According to r²SCAN, a neutral Sn-site vacancy (site 2 of 2) in Pd<sub>3</sub>Ni<sub>3</sub>Ag<sub>2</sub>Sn<sub>4</sub> (P2/m, monoclinic) (24-atom cell, chemical potentials of the pure elements) has a formation energy of 1.8 eV.
According to rVV10, Sn substituting for Bi (site 2 of 2) in Ag<sub>2</sub>Bi<sub>2</sub>O<sub>2</sub>SSe (P4mm, tetragonal) (site fraction 1/8) has a substitutional energy of 0.3 eV.
According to GGA-PBEsol, the (11-20) facet of CaAuSb (P6<sub>3</sub>mc, hexagonal) (film thickness 4.6 Å) has an electron affinity χ of 3.4 eV.
At the r²SCAN level, Mg substituting for Ti (14-fold site) in Ti<sub>2</sub>Ni (Fd-3m, cubic) (site fraction 1/16) shows a lattice parameter a of 11.25 Å, a mean dopant–neighbour distance over the 14 closest atoms of 2.901 Å and a ΔV<sub>atom</sub>/V<sub>atom</sub> of 0.209 %.
At the CAM-B3LYP level, Zn3S2Se (P31m) shows a calculated max. energy gap near E<sub>F</sub> of 5.610 eV and a calculated HOMO-LUMO gap of 5.610 eV.
At the PBEsol+D3 level, Bi substituting for Te in SrLaAgS<sub>2</sub>Te (Cmcm, orthorhombic) (doped with 16.7% bismuth) (remark: doubtful: the k-mesh, or the interpolation on it, may be too coarse) shows a net μ<sub>spin</sub> per cell of 0.333 Bohr magnetons and a highest spin moment of any atom of 0.155 Bohr magnetons.
At the LDA (VWN) level, a thin film exposing the (110) face of MgYPt<sub>2</sub> (~7 Å thick, outermost Mg replaced by Al) shows a mean density of states in a window of roughly ±0.2 eV centred on E<sub>F</sub> of 0.347 states/eV per atom.
According to HSE, the (001) facet of BaZnCl<sub>4</sub> (Pbcn, orthorhombic) (film thickness 10.2 Å) has an ionization potential of 8.7 eV.
At the r²SCAN level, ZnAlAsSe (R3m) shows a m<sub>e</sub>* of 0.14 mₑ.
According to HISS, Ba<sub>3</sub>Hf<sub>3</sub>AsP<sub>5</sub> (Cm, monoclinic) has a calculated band gap of 0.0 eV.
According to r²SCAN+SOC, the (11-20) facet of VNiGa (P6<sub>3</sub>/mmc, hexagonal) (film thickness 8.2 Å) (remark: doubtful: it includes the strain energy of another functional's geometry) has an E<sub>surf</sub> of 1.9 J/m2.
At the HSE level, the (100) facet of ordered Cd<sub>0.4</sub>Zn<sub>0.6</sub>Se (I-4m2, tetragonal) (film thickness 4.1 Å) shows an E<sub>surf</sub> of 0.3 J/m2.
According to r²SCAN, Ni2Zn2Ge (P-3m1) has a mean density of states in a window of roughly ±0.2 eV centred on E<sub>F</sub> of 0.416 states/eV per atom.
At the GGA-PBEsol level, CuTeSe (P2<sub>1</sub>3, cubic) shows a volume of 21 Å3/atom.
According to r²SCAN+SOC, a neutral Zr-site vacancy (next to 5 Ge, 6 Pd and 4 Zr) in ZrPdGe (P2<sub>1</sub>/m, monoclinic) (36-atom cell, chemical potentials of the pure elements) (remark: doubtful: it includes the strain energy of another functional's geometry) has a formation energy of 3.3 eV.
At the r²SCAN level, Ag substituting for Ni (site 3 of 4) in Ti2MoNi9 (P4/mmm) (1 in 36) shows a substitutional energy of 1.5 eV.
At the LDA level, ScGe<sub>2</sub> (C2/c, monoclinic) shows a mean density of states in a window of roughly ±0.4 eV centred on E<sub>F</sub> of 0.418 states/eV per atom.
At the PBEsol+DMFT level, Ni3Sn-type MoRh<sub>3</sub> shows a maximum PM-phase persistent d-shell moment of 0.078 Bohr magnetons, a largest equal-time local magnetic moment of any d shell of 1.791 Bohr magnetons and a quasiparticle mass enhancement of 1.164.
According to r²SCAN, Mg2PtSn (P4/mmm) has a lattice parameter a of 3.123 Å, a unit-cell parameter c of 7.874 Å, a density of 7.836 g cm⁻³, an average distance from each atom to its closest neighbor of 2.825 Å and a min. internuclear distance of 2.726 Å.
According to vdW-DF2, La3RuTe (C2/m) (remark: doubtful: the cells may differ in a second way, such as a distortion that only some of them made, so their differences needn't come from the stated change) has a mean density of states in a window of roughly ±0.4 eV centred on E<sub>F</sub> of 0.739 states/eV per atom.
At the HSE12 level, LaYAl2 (Fm-3m) shows a mean density of states in a window of roughly ±0.4 eV centred on E<sub>F</sub> of 0.270 states/eV per atom.
At the LDA level, Ga substituting for Se (site 1 of 2) in SeS2 (P1) (1 in 12) (remark: doubtful: it relaxed to a cell whose proportions differ from the given one's by over 8%) shows a net μ<sub>spin</sub> per cell of 0.994 Bohr magnetons and a highest spin moment of any atom of 0.371 Bohr magnetons.
At the HSE level, a neutral Ba vacancy in BaMnRhP2 (I-4m2) (25-atom cell) (remark: doubtful) shows a spin polarization near the Fermi level of 1.85 %, a net μ<sub>spin</sub> per cell of 14.74 Bohr magnetons and a highest spin moment of any atom of 3.473 Bohr magnetons.
According to GGA-PBEsol, the (101) facet of Ti<sub>2</sub>TaCo<sub>3</sub> (P4/mmm, tetragonal) (film thickness 5.5 Å) has an E<sub>vac</sub> − E<sub>F</sub> of 4.0 eV.